DFT results

Formula, Case, Functional, Remark, Vertical level above valence band of 4H-SiC (charge +2 to +1) [eV], Relaxation energy after the vertical transition (charge +2 to +1) [eV], Vertical level above valence band of 4H-SiC (charge +1 to +2) [eV], Relaxation energy after the vertical transition (charge +1 to +2) [eV], Mass-weighted displacement ΔQ between the charge states (+2/+1) [amu^½ Å]
Si vacancy near the interface of SiO2 on the (1-100) face of 4H-SiC, "4-fold C-coordinated site in 4H-SiC, 2.1 Å away from interface 2", DFT-HSE06, one site in one model; the defect moves or rebonds away from this site; includes a wider rearrangement of the stack; this method missed its lab check, 1.56, 0.40, 0.75, 0.41, 0.8